DFT results

iron platinum (C2/m), (100) surface plane, 4.3 Å film; r²SCAN; density of states within about 0.2 eV of the Fermi energy: 0.669 states/eV per atom; spin polarisation in the vicinity of the Fermi level: -53.44 %; largest local magnetic moment (spin contribution): 3.365 μ_B
V4CrCo (P4/mmm), (110) surface plane, 6.1 Å film; r²SCAN+rVV10 (remark: doubtful); WF: 4.8 eV
IrPtSn4 (P4/mmm), copper at the iridium position, 1 in 4; DFT-LDA (remark: doubtful: it includes the strain energy of another functional's geometry); substitutional energy: 1.4 eV
PbTaNbV2O11 (R3m); r²SCAN; ΔEf: -2.6 eV/atom
Ti6N2O (P-31m), neutral Ti interstitial, 27-atom cell; GGA-PBEsol; density of states within about 0.4 eV of the Fermi energy: 0.697 states/eV per atom
CoSn4 (Ccce), (010) surface plane, 11.5 Å film; GGA-PBEsol; ⟨dNN⟩: 2.639 angstrom; film thickness t from the outermost nuclear positions: 8.585 angstrom; smallest interatomic separation: 2.605 angstrom
MgVO3 (Cmcm), (110) surface plane, 14.0 Å film; N12-SX; net magnetic moment μ: 0.2 μB/atom
Mg2Cd2STe3 (C2); GW (G0W0 from r²SCAN); theoretical largest gap near EF: 2.455 eV; theoretical energy gap between occupied and unoccupied states: 2.455 eV
Ta6CrRu (I4/mmm), (100) surface plane, 11.2 Å film; GGA-PBEsol; density of states within about 0.2 eV of the Fermi energy: 0.930 states/eV per atom
Ce2O2S (P-3m1); GGA-PBEsol; spin polarisation in the vicinity of the Fermi level: 85.83 %; largest local magnetic moment (spin contribution): 0.760 μ_B
Fr4TlF5 (I4), neutral fluorine vacancy (5-fold site), 40-atom cell; DFT-LDA; M_tot per cell: 0.999 μ_B; largest local magnetic moment (spin contribution): 0.159 μ_B
MgMnC2O6 (R-3), copper at the manganese position, 1 in 4; GGA-PBEsol (remark: doubtful: the moment doesn't fit the electron count, so bands are partly filled on this k-mesh); M_tot per cell: 15.17 μ_B; largest local magnetic moment (spin contribution): 4.211 μ_B